CrRu$_{3}$ [#44], (100)-oriented surface, film thickness 6.7 Å by PET-OMat-S (machine-learned potential) -> surface energy γ 2.92 J/m^2
Zn$_{8}$N$_{4}$HF$_{3}$ [#21] by PET-MAD-S 1.6 (machine-learned potential) -> highest Γ-point phonon frequency of the simulation cell 846.4 cm-1